At the hybrid DFT (HSE06) level, CuZnBeGaS<sub>4</sub> in P222<sub>1</sub> shows a theoretical minimum direct band gap of 3.03 eV. According to hybrid DFT (HSE06), RbClO<sub>4</sub> in P-3m1 has a theoretical minimum direct band gap of 7.72 eV. According to hybrid DFT (HSE06), Cu<sub>2</sub>CdGeTe<sub>2</sub>S<sub>2</sub> in C2 has a theoretical minimum direct band gap of 1.04 eV and a theoretical band gap with SOC of 0.96 eV. At the hybrid DFT (HSE06) level, LiGaZrSn2Ta2O13 in C2221 shows a theoretical minimum direct band gap of 4.89 eV, a theoretical band gap with SOC of 4.89 eV, a theoretical density of 7.11 g cm⁻³ and an energy above the lowest-energy combination of other phases of 41 meV per atom. At the hybrid DFT (HSE06) level, Ba<sub>3</sub>TiSnS<sub>7</sub> in P6<sub>3</sub> shows a theoretical minimum direct band gap of 1.35 eV. At the HSEsol level, LaYO3 in R3c shows a theoretical minimum direct band gap of 5.98 eV, a theoretical density of 5.99 g cm⁻³ and an energy above the lowest-energy combination of other phases of 34 meV per atom. According to r2SCANh, Sr<sub>4</sub>Ce<sub>4</sub>O<sub>11</sub>(O<sub>2</sub>) in Pm has a theoretical minimum direct band gap of 3.64 eV, a theoretical band gap with SOC of 3.44 eV, a theoretical density of 5.75 g cm⁻³ and an energy above the lowest-energy combination of other phases of 40 meV per atom. According to hybrid DFT (HSE06), Ba<sub>2</sub>TiO<sub>3</sub>(TeO<sub>3</sub>) in R3 has a theoretical minimum direct band gap of 3.94 eV.